DFT results

At the DD-PBE0 level, O-site N in amorphous In-Ga mixed oxide ([In]:[Ga] = 1:5) (site-averaged) (remark: a learned potential made the glass; not checked against measurements, and a related check on crystals missed) shows a (-1/+1) CTL below the CBM of 1.72 eV and a (-1/+1) CTL above the VBM of 2.62 eV. According to r2SCAN on HSE06 geometries, a Sc–Si defect pair (Sc_Al–Si_Al) in aluminum nitride (AlN) (charge 0, spin 1/2, about C1 symmetry, nucleus: Al with 4 N at 1.87 to 1.90 Å, 5.29 Å from the atom with the most spin) has a quadrupole coupling constant CQ(²⁷Al) of 2.48 MHz and a net spin within the atom's Voronoi cell of 0.007 electrons. According to harmonic transition-state theory on rev-vdW-DF2, the reaction NH* + O* → OH* + N* on Co/Si-terminated CoSi2(110) (remark: this method missed its lab check on barriers) has a log10 of the forward rate coefficient in s⁻¹ per surface site at 200 °C, for unit coverages of the reactants of -1.9, a log10 of the forward rate coefficient in s⁻¹ per surface site at 300 °C, for unit coverages of the reactants of 0.9, a log10 of the forward rate coefficient in s⁻¹ per surface site at 400 °C, for unit coverages of the reactants of 2.9 and a common logarithm of the rate constant of the back reaction in s⁻¹ per site, at 300 °C and unit coverages of 13.1. According to r2SCAN on r2SCAN+rVV10 geometries, reacted ZrCl4 (split into Cl3Zr (on Ga and O) and Cl (on Ga)) on beta-Ga2O3 (010) (clean surface) (θ = 0.73 nm⁻²) (remark: the surface is metastable, as it has a lower form; other products may be lower) has a ΔE_vac (adsorbate-covered minus adsorbate-free surface) of 0.58 eV. According to r2SCAN-D4//ωB97X-D3(BJ), gaseous Mo(CO)3 (name: tricarbonylmolybdenum) has an EA_ad of 1.35 eV. According to HSE06+D3(BJ)//r2SCAN+rVV10, Sb_4/β-Si3N4(10-10) with surface NH2 and NH densities of 4.5 and 4.5 nm⁻², respectively (most favorable adsorption geometry found, cluster unreacted with the surface) (remark: the same calculation in r2SCAN+rVV10 missed its lab check) has a per-atom dissociation energy of the supported cluster into isolated adatoms of 1.97 eV, a binding energy per atom relative to free atoms (positive = bound) of 2.56 eV and an energy to split into supported clusters of 2 and 2 atoms of 2.45 eV. At the rev-vdW-DF2 level, an ordered monolayer of the alkyne C20H38 (C-H* + R-C≡CH → C-CH=CHR*, R = octadecyl) on diamond(111) fully terminated by H, one H per top-layer C atom (coverage 4.56 molecules nm⁻², 1 per surface cell) (remark: this kind of calculation missed its lab check; such tilts were far too large) shows an inclination of the molecular tails to the surface normal of 39 degrees. At the r2SCAN+rVV10 with PBEsol's Born charges and ε∞ level, anatase TiO2 with 1 C for Ti in 16 formula units (stress-free, space group P1, the ideal anatase cell's axes a ≤ b, single domain at 0 K and fixed strain) (remark: this method missed its lab check; the cell is polar, so this may be a frozen ferroelectric's response) shows an effective dielectric constant along the b axis over a ±1 MV/cm field range of 50.3, a polarisation response to a 1 MV/cm field along b, in the less polarisable sense of 4.27 μC/cm², a b-axis energy storage density (ESD) at 1 MV/cm in the stiffer sense of 2.11 J/cm³, a field-induced polarization at 1 MV/cm along b in the softer sense of 4.46 μC/cm² and a b-axis energy storage density (ESD) at 1 MV/cm in the softer sense of 2.23 J/cm³. According to PBEsol ΔSCF on HSE06 geometries, an N atom (bonded to 3 Si at 1.66 to 1.93 Å; 3.6 Å from the defect's centre; 4.0 Å into the amorphous Si3N4 from the other interface) at a Si dangling bond (backed by three N) with Sb in place of the Si (charge -2; 6.5 Å into the amorphous Si3N4 from the interface) in a stack of SiO2 over Si3N4 (remark: atoms' shifts narrowly missed their lab check; one small model of the interface; the defect has rebonded away from its first site) has a N 1s CLS vs. mean BE inside defect-free a-Si3N4 of -2.25 eV, an initial-state part of ΔEB(N 1s) w.r.t. the mean EB of interior sites in amorphous Si3N4 with the defect absent of -2.13 eV and a N 1s binding energy shift arising from final-state effects, relative to the average line inside the amorphous Si3N4 in the absence of the defect of -0.12 eV. According to r2SCAN+rVV10 + transition-state theory with a kT/h prefactor, the •Si≡O3 defect near the interface of SiO2 on Si-strained Si0.75Ge0.25(001) (3.6 Å into the amorphous SiO2 from interface 2, total charge 0, reaction: Si-H + NH3 → Si-NH2 + H2) (remark: one path at one site in one model; the reactants have a lower arrangement; not checked against measurements) has a log10 kf (kf in s⁻¹, ZPE-corrected) at 125 °C of -2.3 and a log10 kf (kf in s⁻¹, ZPE-corrected) at 400 °C of 4.1. According to DFT (r2SCAN), an O atom (bonded to 2 In and 1 Zn; 3.31 Å from the defect) at an O vacancy with one H 4.2 Å away (charge -1; as H on metal; the missing O was bonded to 2 In and 2 Zn; the metals nearest to the vacant site are In at 1.6 Å, Zn at 2.0 Å, Zn at 2.5 Å, In at 3.1 Å and Zn at 3.3 Å) in amorphous In-Zn-O with In:Zn = 1:2 (remark: such values missed their lab check; a learned potential made the glass; it may ionize in a larger cell; metals trap two of the electrons, and in HSE06 such forms are almost never as stable as charge +1) has an oxygen-17 quadrupolar coupling C_Q of -4.13 MHz and an asymmetry ηQ of the quadrupole coupling tensor of 0.48. According to DFT-PBEsol, monoclinic (P21/c) Hf0.25Zr0.75O2 with Mg on 3.12% of the cation sites and compensating vacancies on 1.56% of the O sites (stress-free, one quasi-random Zr24Hf7MgO63 cell) (remark: not checked against measurements) has an orientationally averaged ε∞ of 5.14. According to r2SCAN on HSE06 geometries, a Ni atom occupying a La lattice site in hexagonal lanthanum oxide (charge 0, spin 3/2, about C3v symmetry, nucleus: O with 1 Ni at 1.86 Å and 3 La at 2.53 to 2.59 Å, 1.86 Å from the atom with the most spin, mean of 3 alike) has an electric quadrupole interaction constant eQV_zz/h of O-17 of -3.60 MHz and a net spin within the atom's Voronoi cell of 0.263 electrons. According to HSE06 on r2SCAN+rVV10 geometries, an NbOI2-type monolayer of NbOFCl (F above, Cl below) (homogeneous polarization reversal with the lattice held fixed) (remark: not checked against measurements; not at this method's own saddle) has a ferroelectric switching barrier of 16.47 meV per 8-atom cell. At the rev-vdW-DF2//r2SCAN+rVV10 level, the etch step (*O)Si(CH3)3 + HF(g) + HF(g) → (*O)SiF(CH3)2 + CH4(g) + HF(g) (HF replacing CH3, with a second HF as the proton's relay) on TMS-capped α-cristobalite SiO2(101) (2.4 OTMS/nm², 2.4 OH/nm²) (1.63 nm² slab cell) (remark: not checked against measurements; a better way to the gas may need less) shows a co-desorption energy of the two gaseous products of 0.42 eV. At the r2SCAN+rVV10 level, the reaction W(CO)6 → W(CO)5* + CO* (dissociative adsorption) on bare TiN(100) (1.16 nm² cell) (remark: this method missed its lab check on barriers; a higher saddle may lie on the way; its electronic state is in doubt; the saddle covers only a later part of the step; the saddle may be that of another motion) shows an activation energy relative to the initial point of the path of 0.05 eV, a ΔE‡ measured from the infinitely separated reactants of -1.91 eV and an effective energy barrier (largest climb from any state to any later state on the path) of 0.05 eV.